Compound	Space group	Case	Theory	Remark	Result
Si dangling bond (backed by three O) with added F near the interface of SiO2 on Si(001) under 1.5% biaxial tension	-	3.6 Å into the a-SiO2 from interface 2	HISS	one site in one model; the site was built around H, so may be tight; a lower structure may be missing; not checked against measurements	dissociation energy for release of a free F atom, defect charge q = 0 in both initial and final states 7.08 eV; binding energy relative to an isolated F atom with the Fermi level at the Si valence band maximum (positive = bound) 6.91 eV; F detachment energy to a free atom (electron chemical potential at Si midgap, positive if bound) 7.08 eV; fluorine binding energy referenced to the free atom for a Fermi level at the silicon conduction band edge (positive when bound) 7.08 eV
the reaction HCOOH* → HCO* + OH* on Ru(0001) precovered with 5.9 Cl per nm²	-	1.02 nm² cell	rev-vdW-DF2	the barrier may be too high, as the path starts above the reactants' lowest state	C-O separation at the saddle point for the dissociating bond 2.04 Å; imaginary frequency of the transition state (magnitude, rigid slab) 227 cm⁻¹; total net Bader charge of the adsorbed species in the TS geometry -0.67 e; zero-point vibrational energy correction to the forward reaction barrier -0.07 eV
gaseous SnClI2	-	name: chlorodiiodotin	binary-encounter-Bethe (BEB) theory on Hartree-Fock orbitals with an ωB97M-V threshold	this method missed its lab check	maximum total electron ionization cross section σ_max 16.9 Å²
ligand redistribution Ni(CH3)Cl(g) + Al(CH3)3(g) → Ni(CH3)2(g) + Al(CH3)2Cl(g)	-	-	ωB97M-V//ωB97X-D3(BJ)	-	Eckart κ(T) for the highest transition state at T = 100 °C 1; Eckart κ(T) for the highest transition state at T = 200 °C 1; Eckart κ(T) for the highest transition state at T = 300 °C 1; Eckart κ(T) for the highest transition state at T = 400 °C 1
rock salt AlN with Ga on 8.33% of the cation sites and Y on 8.33% of the cation sites	-	stress-free, one quasi-random Al40Ga4Y4N48 cell	r2SCAN+rVV10	-	effective coordination number of N 5.7; average length of bonds to N 2.057 Å
InAl3As4	P-43m, no. 215	iridium-on-aluminum substitution (Ir_Al), chemically ordered alloy	r2SCAN with HSE06 band edges	spin-orbit coupling matters here, and is left out; less sure for a partly filled d or f shell; a charge may not be stable	(2+/1+) charge transition level above the VBM 0.25 eV; (2+/1+) charge transition level below the CBM 1.90 eV
uncoated rutile-phase SnO2(110)	-	ordered monolayer of the carboxylic acid C12H25NO2 (R-COOH → RCOO* + H*, R = 11-aminoundecyl, H* on a surface anion)	optB88-vdW on rev-vdW-DF2 geometries	this kind of calculation missed its lab check; sensitive to the slab's thickness; at one density or more, not every molecule is bonded to the surface; at one density or more, protons moved, so the layer isn't quite the equation's product	optimal packing density among 2.33, 3.11 and 4.66 (lowest energy per molecule) 2.33 molecules/nm²
Ta4N3	I4/mmm	interstitial Pd, vacancy-ordered rock-salt structure	optB86b-vdW on r2SCAN geometries	not checked against measurements	E_sol(Pd) vs. bulk Pd 4.45 eV
Ru-site In in amorphous Ru50Ti50	-	averaged over sites	DFT-r2SCAN	not checked against measurements; a learned potential made the glass; some hops end in hardly any well; sites were chosen for an easy hop of the host's atom	barrier to jump into a neighbouring Ru vacancy 0.34 eV
bare monoclinic ZrO2(001) substrate	-	ordered monolayer of the phosphonic acid C10H6F17O3P (R-PO(OH)2 → RPO3H* + H*, R = 1H,1H,2H,2H-perfluorodecyl, H* on a surface anion), grafting density 1.86 molecules/nm², 1 per simulation cell	rev-vdW-DF2	this kind of calculation missed its lab check; such tilts were far too large; protons moved, so the layer isn't quite the equation's product; includes a rearrangement of the surface; the reference surface relaxed to a lower form	chain tilt with respect to the substrate normal 63 degrees
bare (110) surface of NiAl	-	ordered monolayer of the thiol C7H8S (R-SH → RS* + ½ H2, R = benzyl), grafting density 4.33 molecules/nm², 2 per simulation cell	rev-vdW-DF2	this kind of calculation missed its lab check; such changes were mostly too negative	work function change upon coating -1.37 eV
a-InGaO (In:Ga = 2:1)	-	Ga atom (bonded to 5 O at 1.85 to 2.03 Å), defect-free, melt-quenched sample 6	DFT-r2SCAN	such values missed their lab check; a learned potential made the glass	⁷¹Ga C_Q 9.8 MHz; asymmetry parameter of the nuclear quadrupole interaction 0.07
a-GaZnO (Ga:Zn = 5:1)	-	O atom (bonded to 2 Ga and 1 Zn; 3.24 Å from the defect) at an O vacancy (charge +2; the missing O was bonded to 2 Ga and 1 Zn; nearest metals Ga at 1.8 Å, Zn at 2.4 Å, Ga at 2.5 Å, Ga at 3.2 Å and Ga at 3.5 Å)	HSE06 on r2SCAN geometries	such values missed their lab check; a learned potential made the glass	C_Q(¹⁷O) 4.80 MHz
diamond cubic silicon	Fd-3m, no. 227	rhenium interstitial defect (Re_i), charge 0, spin 1/2, about D2 symmetry, nucleus: Si with 4 Si at 2.35 to 2.36 Å, 4.5 Å from the atom with the most spin, mean of 4 alike, the higher in axial coupling's size of 2 such	r2SCAN on HSE06 geometries	-	spin density integrated over the atom's Voronoi cell 0.008 electrons
nickel monosilicide	Pnma, no. 62	carbon interstitial defect (C_i), stablest configuration, C reservoir: diamond	RPBE on rescaled r2SCAN geometries	not checked against measurements	solution energy E_sol excluding zero-point energy 2.97 eV
fluorine-on-oxygen substitutional defect in amorphous indium-gallium-zinc oxide (In:Ga:Zn molar ratio of 1:2:1)	-	averaged over sites	DD-PBE0	a learned potential made the glass; not checked against measurements; a lower hop is often missed; one hop doesn't show how mobile it is	lowest E_m for one F hop, q = +1 1.83 eV
the reaction CH3OH* → CH3O* + H* on Ir(211) precovered with 1.6 acac per nm²	-	1.82 nm² cell, acac: acetylacetonate	rev-vdW-DF2	the layer has a lower arrangement that the search missed; the barrier may be too high, as the path starts above the reactants' lowest state; the search may have missed a lower arrangement of the layer	O-H separation at the saddle point for the dissociating bond 1.36 Å; imaginary frequency of the transition state (magnitude, rigid slab) 1167 cm⁻¹; total net Bader charge of the adsorbed species in the TS geometry -0.16 e; zero-point vibrational energy correction to the forward reaction barrier -0.21 eV
the aqueous cleavage of the Si-C bond of SiF3-C≡CH (a cluster model of a low-k film, as made or after a plasma) by OH⁻	-	3 further explicit waters, etchant at 1 mol/L, associative path	PBE0-D3(BJ)/SMD//B3LYP-D4	this method missed its lab check	overall free-energy barrier ΔG‡ (25 °C, largest climb from the reactants or any earlier minimum) 84.1 kJ/mol; log10 of the reaction rate per bond in 1/s from the Eyring equation at 25 °C with 1 M etchant -1.9
surface reaction SiH2I2* → SiH2I* + I* on silicon-terminated Mo3Si(110) precovered with 3.0 CO/nm²	-	cell cross-section 1.35 nm^2	harmonic transition-state theory on RPBE//rev-vdW-DF2	an adsorbed state may be short-lived	log10 k_b (s⁻¹ per site, unit coverages) at 300 °C 7.8
AlH(CH3)2* → Al(CH3)2* + H* on Cl-precovered Al/Co-terminated CoAl(110) (6.6 Cl/nm²)	-	cell cross-section 0.91 nm^2	rev-vdW-DF2	this method missed its lab check on clean surfaces' barriers	activation energy (E_a) relative to the adsorbed reactant state 0.19 eV; reverse activation energy relative to the separately adsorbed products 0.46 eV; E_TS relative to the gas-phase reactant -1.79 eV
molybdenum phosphide	P-6m2, no. 187	vacancy-assisted zinc migration, Mo-substitutional, in a pair with V_Mo, rich limits at Δμ_i = 0 or zero vacancy formation energy, whichever is reached first, without other compounds	DFT-r2SCAN	this method missed its lab check; a structure wasn't relaxed in its final electronic state; a saddle isn't fully relaxed; diffusion in real samples may be far faster	Mo-rich activation energy for diffusion via equilibrium vacancies 5.89 eV; P-rich activation energy for diffusion via equilibrium vacancies 4.47 eV
the gas-phase ion-pair formation e⁻ + Ni(CO)3(OH2) → Ni(CO)3⁻ + H2O⁺ + e⁻	-	-	CCSD(T)//ωB97X-D3(BJ)	not checked against measurements; some of this molecule's thresholds have a large triples correction	0 K thermochemical threshold energy 11.81 eV
Si4O5N2 (amorphous)	-	reaction Si-N + HBr → Si-Br + H-N of one molecule with one Si-N bond, one representative bond, length 1.73 Å, reacting Si center with 2 O and 2 N neighbors, departing N with 3 Si at 107° and 129° relative to the bond	r2SCAN+rVV10	a learned potential made the glass; the highest of 2 saddles; the attacked bond doesn't fully break	zero-point energy correction to the transition-state energy relative to the free gas and the empty glass 0.02 eV
A-lanthanum(III) oxide	-	chromium-on-lanthanum substitution (Cr_La), spin magnetic moments of 5 and 4 μB in charge states -2 and -3, respectively	DFT-HSE06	one charge is never the lowest (negative U); the spin is unsure; it has rearranged away from the named sites	(2−/3−) charge transition level above the VBM 4.73 eV; (2−/3−) charge transition level below the CBM 0.51 eV